We ran PBEsol ΔSCF on r²SCAN+rVV10 geometries on a surface Hf atom (bonded to 4 O, 2 F and H; 1.1 Å below the adsorbate-free surface's top heavy atom) beside intact adsorbed Si2H6 on fluorinated monoclinic HfO2(001) surface with 7.6 bridging F atoms per nm² (coverage 0.95 per nm²) (remark: its lab check passed, but had no case like this; one of several forms of this termination; the surface is metastable, as it has a lower form; its calibration, in a metal, may not carry over; less sure for a transition metal in a compound) and found that its Hf 4f7/2 core ionization energy (relative to the vacuum level of the surface with no adsorbate, calibrated using one experimental peak) is 22.23 eV.